- Ta(110) surface, no adsorbates or surface termination groups, reaction SiCl4 → SiCl3* + Cl* (dissociative adsorption), surface cell area 1.23 nm²: RPBE//r2SCAN+rVV10 (remark: r2SCAN+rVV10 missed its lab check on barriers; other bonds change too) reverse barrier 5.59 eV
- amorphous In-Zn mixed oxide with a molar In-to-Zn ratio of 1:3, In atom (bonded to 6 O at 2.09 to 2.27 Å), pristine structure from quench run 5: r²SCAN (remark: such values missed their lab check, which had only other elements; a learned potential made the glass; the sign means little, as η is near 1) quadrupole coupling C_Q of ¹¹⁵In 161 MHz, field-gradient asymmetry η 0.91
- Ge(111) surface with each topmost Ge atom bonded to one H atom, etch step (*Ge)SiF3 → *GeF + SiF2(g) (SiF2 leaving), 1.25 nm² supercell: HSE06-D3(BJ)//r2SCAN+rVV10 with a CCSD(T) cluster correction (remark: not checked against measurements) reaction energy (to the adsorbed products, before desorption) 2.68 eV
- the reaction Si2H6* → SiH3SiH2* + H* on Si-terminated CoSi2(111) precovered with 5.4 SiCl per nm², 1.12 nm² cell: harmonic transition-state theory on optB88-vdW//rev-vdW-DF2 (remark: the same calculation in rev-vdW-DF2 missed its lab check on clean surfaces' barriers; an adsorbed state may be short-lived) log10 of the backward rate constant in s⁻¹ (300 °C, per site at unit coverages) 2.8
- MgO (Fm-3m), Ti on Mg's site next to a vacancy of O, charge 0, spin 1, about C4v symmetry, nucleus: Mg with 6 O at 2.09 to 2.11 Å, 3.07 Å from the atom with the most spin, mean of 4 alike: HSE (remark: the isotropic part lacks core polarization) principal ²⁵Mg hyperfine value (smallest in size) -0.18 MHz, principal ²⁵Mg hyperfine value (middle in size) -0.20 MHz, principal ²⁵Mg hyperfine value (largest in size) -0.62 MHz
- molybdenum disulfide (MoS2) (P6_3/mmc), polytype 2H, tensile axis [10-10], other σij = 0: r2SCAN+rVV10 (remark: on a k-mesh that may miss the band edges) computed band gap (at 12.5% tensile strain) 0.38 eV, computed band gap (at 15% tensile strain) 0.33 eV, computed band gap (at 17.5% tensile strain) 0.30 eV, computed band gap (at 20% tensile strain) 0.30 eV, computed band gap (at 22.5% tensile strain) 0.30 eV, computed band gap (at 25% tensile strain) 0.31 eV
- amorphous mixed oxide of indium, gallium and zinc in the atomic proportions 5:1:6, Zn atom (bonded to 3 O and 1 H; to 4 O without the defect; 1.74 Å from the defect) at an O vacancy holding two H (charge +2; as one H on metal and a hydroxyl; the missing O was bonded to 1 In and 2 Zn; nearest metals Zn at 1.9 Å, Zn at 2.0 Å, In at 2.2 Å, Zn at 2.7 Å and Zn at 3.1 Å): r²SCAN (remark: not checked against measurements; a learned potential made the glass; without the cell's charged background, about 0.2 eV higher per unit of positive charge; with the core hole its sign may differ) initial-state Zn 1s binding-energy shift (relative to its element's mean in the defect-free film) 0.66 eV, initial-state Zn 1s binding-energy shift (relative to the same atom without the defect) 0.57 eV
- wurtzite gallium nitride, Sn_Ga–Cd_Ga complex, ground-state structure at each charge state q: DD-r2SCAN (remark: not checked against measurements) transition level above valence band (+1/0) 0.35 eV, pressure coefficient of the transition level's height above the valence band (+1/0) -5 meV/GPa, pressure coefficient of the transition level's depth below the conduction band (+1/0) 43 meV/GPa
- beta-silicon nitride, Ti_Si–C_Si complex, charge -1, spin 1/2, about Cs symmetry, nucleus: Si with 4 N at 1.67 to 1.75 Å, 3.01 Å from the atom with the most spin, mean of 2 alike: HSE (remark: the isotropic part lacks core polarization) principal ²⁹Si hyperfine value (smallest in size) -16.0 MHz, principal ²⁹Si hyperfine value (middle in size) -16.4 MHz, principal ²⁹Si hyperfine value (largest in size) -20.4 MHz
- the aqueous cleavage of the Sn-O bond of Sn(OH)3-OGa(OH)2(H2O) (a cluster model of an oxide of In, Ga, Zn or Sn, such as IGZO or ITO) by H2O2 (keeping its O-O bond), 3 further explicit waters, etchant at 1 mol/L, a path on which the metal first binds the new group: ωB97M-V/C-PCM//B3LYP-D4 (remark: this method missed its lab check; includes the metal's uptake of water; the metal may hold too few waters; forms with a further bridge, which can be much lower, were left out) Gibbs energy of the product complex relative to the separated reactants (25 °C) -46.5 kJ/mol
- amorphous In-Ga-Zn oxide (In:Ga:Zn = 1:1:4), O atom (bonded to 1 In, 1 Ga and 1 Zn; 3.64 Å from the defect) at interstitial H (charge +1; as a hydroxyl; nearest metals Zn at 2.4 Å, In at 2.5 Å, Zn at 2.5 Å, In at 2.6 Å and Zn at 2.7 Å): LAK on r2SCAN geometries (remark: such values missed their lab check; a learned potential made the glass; includes a lasting rearrangement of the glass) quadrupole coupling C_Q of ¹⁷O 2.26 MHz
- amorphous mixed oxide of indium, gallium and zinc in the atomic proportions 2:1:2, O atom (bonded to 2 In and 1 Zn; 3.06 Å from the defect) at an O vacancy (charge +2; the missing O was bonded to 2 In, 1 Ga and 1 Zn; nearest metals Ga at 1.6 Å, Zn at 1.9 Å, In at 2.5 Å, In at 2.7 Å and In at 3.3 Å): r²SCAN (remark: such values missed their lab check; a learned potential made the glass; includes a lasting rearrangement of the glass) quadrupole coupling C_Q of ¹⁷O 5.19 MHz, field-gradient asymmetry η 0.74